Calculations on the reaction Ru(C6H6)(chd)* → Ru(chd)* + C6H6* on Ru(0001) precovered with 7.5 H per nm² (1.59 nm² cell, chd: 1,3-cyclohexadiene) with harmonic transition-state theory on RPBE//rev-vdW-DF2 (remark: the path may rise further; any barrier to entering the layer is left out; only an estimate, as no saddle converged; may be too fast, as any rise to the separated fragments isn't counted) yield a log10 of the reaction probability per collision from the gas (300 °C, if the layer doesn't block it) of -18.4.
With harmonic transition-state theory on rev-vdW-DF2, we obtain for the reaction MoBr4* → MoBr3* + Br* on Mo(110) precovered with 5.3 I per nm² (1.12 nm² cell) (remark: this method missed its lab check on clean surfaces' barriers; the barrier may be too high, as the path starts above the reactants' lowest state; the layer rearranges into a higher form than its reference, and a lower one may exist; the barrier may be too low, as DFT didn't follow the whole path) a log10 of the reaction probability per collision from the gas (300 °C, if the layer doesn't block it) of 0.0.